Within DFT (r2SCAN), a Ga atom (neighbours O at 1.82, 1.83 and 1.85 Å; H at 1.62 Å; nearest metal Zn at 3.16 Å; 1.62 Å from the defect) at an O vacancy holding one H (charge -1; as H on metal; the missing O was bonded to 2 In and 1 Ga; nearest metals Ga at 1.7 Å, In at 1.9 Å, Ga at 3.3 Å, Zn at 3.6 Å and In at 3.7 Å) in InGaZnO$_{4}$ (amorphous, low density, 4.75 g/cm³) (remark: such values missed their lab check; a learned potential made the glass; it may ionize in a larger cell; metals trap two of the electrons, and in HSE06 such forms are almost never as stable as charge +1) is found to have a ⁷¹Ga quadrupole coupling constant (C_Q) of 7.6 MHz and an electric field gradient asymmetry parameter of 0.19.